Computed values

Formula; System; Theory; Remark; Vacuum-referenced VBM of the slab's upper half [eV]; Conduction band edge of the slab's upper half on the absolute (vacuum) scale [eV]
initially bare amorphous HfO2, after adsorbing 2.5 HF per nm²; 1.20 nm² cell; r²SCAN+rVV10; "a rebuilt layer, which a real surface needn't reach; one patch of a glass that a learned potential made"; -6.37; -2.03